Simulation summary

Crystal & Symmetry & System & Method & DOS within ~0.2 eV of E$_F$ [states/eV per atom] \\
\hline
Rh$_2$Pd & P$\bar{3}$m1, no. 164 & (0001) facet, film thickness 19.8 Å & WC & 1.831 \\